Simulation summary

| Compound | Symmetry | System | Method | Remark | Result |
|---|---|---|---|---|---|
| SrPbFeBiO6 | F-43m | - | PBEsol+U | not the ground state | maximum spin magnetic moment on a single atom 4.349 Bohr magnetons |
| Ca4PAsI2 | P2/m | - | DFT-PBEsol | - | Debye temperature derived from elastic moduli 262.4 K |
| Eu4Sb2O | I4/mmm | - | PBEsol+SOC | - | total magnetic moment per atom 3.97 Bohr magnetons per atom |
| Fe2Sb2O7 | C2/m | - | CHGNet 0.3.0 (machine-learned potential) | not the ground state; doubtful: it relaxed to a cell whose proportions differ from the given one's by over 8% | volume 14.7 Å³ per atom |
| WMoAl10 | P312 | - | SG4 | - | formation energy -0.20 eV/atom |
| dimanganese nitride (Mn2N) | P63/mmc | at 6 GPa | DFT (LDA) | without LO-TO splitting | ω_max(Γ) 651 cm^-1 |
| PtSnS | Pca21 | - | PET-MAD-S 1.6 (machine-learned potential) | - | VRH shear modulus G 67.48 GPa; aggregate Young's modulus Y (VRH) 169.4 GPa; ω_max(Γ) of the simulation cell 321.5 cm^-1; Voigt-Reuss-Hill Poisson ratio ν_VRH 0.255; polycrystalline longitudinal sound velocity 4.580 km/s; transverse wave speed cT in a polycrystalline solid 2.625 km/s |
| Ba4TeSe3 | R-3m | - | RS-DDH | - | calculated bandgap 2.86 eV |
| Cs3TeO4F | P-43m | +3% biaxial strain in the (111) plane | rMS-RPBEl | - | strain-induced change in total energy 3.088 meV per atom; mean in-plane normal stress in the tension-positive convention 0.623 GPa |
| Cd2La3In | P4/mmm | - | DFT-PBEsol | doubtful: the average over energy may be far from the value at the Fermi level itself, and can even change the other way | average DOS within approximately ±0.2 eV of the Fermi level 1.243 states/eV per atom |
| SnSi4Ge2C | Cm | - | PET-OMAD-S (machine-learned potential) | - | B0 89 GPa |
| In4BSb5 | Imm2 | -0.5% biaxial strain in the (001) plane | HSE03 | - | calculated bandgap 0.00 eV |
| hexagonal tungsten monocarbide | P-6m2 | - | DFT (LDA) | - | average DOS within approximately ±0.4 eV of the Fermi level 0.168 states/eV per atom |
| CoCu7 | Fm-3m | - | DFT-r2SCAN | not the ground state; doubtful | B0 160 GPa |
| BaCaSnBi | Pmmm | - | PET-OMAD-S (machine-learned potential) | - | volume 32.5 Å³ per atom |
| KAlS2 | R-3m | - | SOGGA | - | CBM effective mass 0.39 mₑ |
| Ti4Fe | I4/m | +0.8% biaxial strain in the (001) plane | DFT-r2SCAN | - | a 7.205 angstrom; unit-cell edge length c 2.984 angstrom; mass density 5.302 g/cc; average nearest-neighbour interatomic distance 2.556 angstrom; shortest Ti–neighbor distance in the first coordination shell 2.556 angstrom; longest center-to-vertex distance in the Ti coordination polyhedron 2.984 angstrom |
| B3P2Sb | Imm2 | - | vdW-DF-C09 | - | calculated direct gap Eg,dir 0.817 eV |
| LiBSnO4 | I-4 | - | MACE-MPA-0+D3(BJ) (machine-learned potential) | - | lowest zone-centre optic mode frequency (negative when imaginary) 179.9 cm^-1 |
| V3Ni2 | I4/mmm | +2% uniaxial strain along [001] | BLYP | - | average DOS within approximately ±0.2 eV of the Fermi level 1.012 states/eV per atom; strain-induced change in total energy 3.729 meV per atom; longitudinal stress in uniaxial tension (+) or compression (−) 4.801 GPa |
| H4SnNCl3 | R3 | at 4.5 GPa | HSE06+D3 | - | calculated direct gap Eg,dir 1.397 eV |
| rutile-type CaBr2 | P42/mnm | - | optPBE-vdW | - | calculated direct gap Eg,dir 4.432 eV |
| Li2RbPSeS3 | Cm | - | DFT-r2SCAN | - | ω_max(Γ) of the simulation cell 540.0 cm^-1; energy of mixing ΔE_mix (reference states: Li2RbPS4 and Li2RbPSe4, both in space group I-42m) 2.428 meV per atom |
| Hf5Ni | P4/mmm | - | DFT-r2SCAN | - | lowest zone-centre optic mode frequency (negative when imaginary) 49.79 cm^-1 |
| B6As3PSb2 | P1 | - | PET-OMat-S (machine-learned potential) | - | volume 14.9 Å³ per atom |
| Pd9In2Sn | P-3m1 | - | revTPSS | - | average DOS within approximately ±0.4 eV of the Fermi level 0.697 states/eV per atom |
| ZrTi2Ni3Si3 | P3m1 | +1.5% biaxial strain in the (0001) plane | GW (G0W0 from r²SCAN) | - | calculated bandgap 1.18 eV |
| Cd2HgSe2Te | P3m1 | - | Stillinger-Weber (force field) | without LO-TO splitting | ω_max(Γ) 249 cm^-1 |
| Y2WN4 | Fddd | - | PET-MAD-S 1.6+D3(BJ) (machine-learned potential) | - | volume 14.8 Å³ per atom |
| Pt2Mo-type MoNi2 | Immm | -4.5% biaxial strain in the (001) plane | DFT-r2SCAN | - | a 2.480 angstrom; lattice constant b 3.471 angstrom; unit-cell edge length c 7.991 angstrom; mass density 10.30 g/cc; average nearest-neighbour interatomic distance 2.468 angstrom; shortest Mo–neighbor distance in the first coordination shell 2.480 angstrom |
| YAu2Sn | I4/mmm | - | DFT-r2SCAN | - | mass density 11.65 g/cc; average nearest-neighbour interatomic distance 3.031 angstrom; a 4.952 angstrom; unit-cell edge length c 6.993 angstrom; average of the 14 shortest interatomic distances from the Au site 3.232 angstrom |
| FeNi4 | Immm | - | DFT-PBEsol | - | B0 224 GPa |